Compound; Symmetry; Case; Theory; Remark; Result
CH3Cl3Sn; Pnma, no. 62; shear strain of +3.6% between the [001] and [010] directions; rVV10; doubtful; hole effective mass (harmonic mean over directions) 1.366 m0
Sb; Im-3m, no. 229; under 4 GPa; HSE06 hybrid DFT; -; "electronic DOS in a window of about ±0.2 eV centered on the Fermi energy 0.501 states/eV per atom; avg. Fermi velocity v_F 17.36 10⁵ m/s"
YNi2C2; Fddd; -; BEEF-vdW; -; electronic DOS in a window of about ±0.2 eV centered on the Fermi energy 0.509 states/eV per atom
CdMg2O4Zn; C2/m, no. 12; -; DFT (PBEsol); -; "modulus of rigidity (Hill average) 74.38 GPa; Young's modulus (Voigt–Reuss–Hill average) 192.9 GPa; median optical transition energy 8.165 eV; ν (Hill average) 0.297; polycrystalline longitudinal sound velocity 6.668 km/s"